{"compound": "amorphous Si3N4 with NH2 and NH (rearranged configuration)", "system": "one impact of a neutral 25 eV He atom, incident along the normal, aimed at a point 0.1 Å from the highest Si atom, on a line that passes 0.60 Å from H 0.7 Å above the top and 0.66 Å from N at the top, slab at 0 K", "method": "r2SCAN molecular dynamics", "remark": "not checked against measurements; one trajectory, not a mean; a learned potential made the glass", "final kinetic energy of the scattered He atom [eV]": 15.22, "energy ratio E_1/E_0 of the scattered He projectile [%]": 60.9, "He reflection angle (from the surface normal) [°]": 81, "angle between the incident and final velocities of the scattered He [°]": 99}
{"compound": "bare Mo(110)", "system": "one impact of a neutral 25 eV He atom, incident along the normal, aimed at a point 0.1 Å from the highest Mo atom, on a line that passes 0.10 Å from Mo at the top and 1.47 Å from Mo 2.1 Å below the top, slab at 0 K", "method": "r2SCAN molecular dynamics", "remark": "one trajectory, not a mean", "final kinetic energy of the scattered He atom [eV]": 21.53, "energy ratio E_1/E_0 of the scattered He projectile [%]": 86.1, "He reflection angle (from the surface normal) [°]": 13, "angle between the incident and final velocities of the scattered He [°]": 167}
{"compound": "clean (100)-oriented tungsten surface", "system": "one impact of a neutral 25 eV He atom, incident along the normal, on a line that passes 0.55 Å from W at the top and 1.49 Å from W 1.5 Å below the top, slab at 0 K", "method": "r2SCAN molecular dynamics", "remark": "one trajectory, not a mean", "final kinetic energy of the scattered He atom [eV]": 23.83, "energy ratio E_1/E_0 of the scattered He projectile [%]": 95.3, "He reflection angle (from the surface normal) [°]": 68, "angle between the incident and final velocities of the scattered He [°]": 112}